germanium-doped GaP (F-43m) with a dopant concentration of 7.7×10²⁰ atoms/cm³ (3.12% of the phosphorus replaced), without spin-orbit coupling, periodic arrangement of neutral dopant atoms, undoped bulk r2SCAN cell dimensions
functional: LAK on r²SCAN geometries
remark: not checked against measurements
energy of the conduction valley at L relative to the band edge (undoped host): 0.230 eV
change on doping in the energy of the conduction valley at L relative to the band edge: 0.001 eV
energy of the conduction valley at Γ relative to the band edge (undoped host): 0.665 eV
change on doping in the energy of the conduction valley at Γ relative to the band edge: 0.053 eV

silicon-doped GaP (F-43m) with a dopant concentration of 3.9×10²⁰ atoms/cm³ (1.56% of the gallium replaced), without spin-orbit coupling, periodic arrangement of neutral dopant atoms, undoped bulk r2SCAN cell dimensions
functional: TASK on r²SCAN geometries
remark: not checked against measurements
energy of the conduction valley at L relative to the band edge (undoped host): 0.232 eV
change on doping in the energy of the conduction valley at L relative to the band edge: 0.033 eV
energy of the conduction valley at Γ relative to the band edge (undoped host): 0.797 eV
change on doping in the energy of the conduction valley at Γ relative to the band edge: 0.085 eV

GaSb (F-43m) with O on 1.56% of the Sb sites (2.7×10²⁰ cm⁻³), periodic array of neutral dopants, at the undoped r2SCAN+rVV10 lattice, site symmetry 3m, no spin-orbit coupling
functional: TASK on r²SCAN geometries
remark: not checked against measurements; another form is close in energy, and other methods may prefer it
energy of the conduction valley at L relative to the band edge (undoped host): 0.217 eV
energy of the conduction valley at 0.81 of the way from Γ to X relative to the band edge (undoped host): 0.670 eV

ZnTe (F-43m) with Br on 1.56% of the Te sites (2.8×10²⁰ cm⁻³), periodic array of neutral dopants, at the undoped r2SCAN+rVV10 lattice, no spin-orbit coupling
functional: LAK on r²SCAN geometries
remark: not checked against measurements
energy of the conduction valley at L relative to the band edge (undoped host): 0.255 eV
change on doping in the energy of the conduction valley at L relative to the band edge: 0.148 eV